DFT results

| formula | system | theory | remark | result |
|---|---|---|---|---|
| amorphous ternary oxide containing gallium and zinc in a mole ratio of 5 to 1 | O atom (bonded to 3 Ga; 3.68 Å from the defect) at interstitial H (charge -1; as a hydroxyl; nearest metals Ga at 2.5 Å, Ga at 2.8 Å, Ga at 2.8 Å, Ga at 2.8 Å and Zn at 3.2 Å) | r²SCAN | such values missed their lab check; a learned potential made the glass; metals trap two of the electrons | nuclear quadrupole coupling constant C_Q of ¹⁷O -4.85 MHz; EFG asymmetry parameter η 0.87 |
| amorphous indium gallium zinc oxide with an atomic ratio of In:Ga:Zn = 1:3:2 | O atom (bonded to 1 In, 2 Ga and 1 Zn; 2.69 Å from the defect) at an O vacancy (charge +2; the missing O was bonded to 1 In, 1 Ga and 2 Zn; nearest metals Ga at 2.0 Å, Zn at 2.1 Å, Zn at 2.5 Å, In at 2.7 Å and Ga at 3.5 Å) | LAK on r²SCAN geometries | such values missed their lab check; a learned potential made the glass; includes a lasting rearrangement of the glass | nuclear quadrupole coupling constant C_Q of ¹⁷O 2.33 MHz |